Calculated properties

Task: estimate the DFT-PBEsol result for triclinic Pt$_2$WMoNbSi$_6$ [P1] (ordering with P1 symmetry, 100% of pairs unlike).
Answer: energy relative to the Cm order 0.209 meV/atom

Task: estimate the SOGGA result for triclinic WTa$_3$B$_4$ [P$\bar{1}$] (remark: doubtful: it includes the strain energy of another functional's geometry).
Answer: energy relative to the Cm order 1.949 meV/atom

Task: estimate the rVV10 result for trigonal ZrHfS$_2$Se$_2$ [P3m1].
Answer: energy relative to the Cm order 0.034 meV/atom

Q: What does r2SCAN+D3(BJ) give for triclinic BiSbS$_4$ [P1] (ordering with P1 symmetry, 50% of pairs unlike)?
A: The energy relative to the Cm order is 1.607 meV/atom.